Computed values

We ran Boltzmann equation in PBEsol on ordered Ga0.2Al0.8N [P3m1, No. 156] (temperature: 300) and found that its PBEsol-BTE ⟨κ_lat⟩ at room temperature is 124.42 W/mK. When wolframite-type scandium tantalate (temperature: 300) is calculated with Boltzmann equation in PBEsol, the PBEsol-BTE ⟨κ_lat⟩ at room temperature is 8.54 W/mK, the smallest principal value of the PBEsol BTE lattice thermal conductivity tensor at room temperature is 6.31 W/mK, the PBEsol-BTE phonon thermal conductivity anisotropy factor (maximum/minimum) at room temperature is 1.71, the PBEsol-BTE average phonon linewidth normalized by frequency at room temperature is 1.7 % and the coherence fraction κC/κL at room temperature (PBEsol, BTE) is 5 %.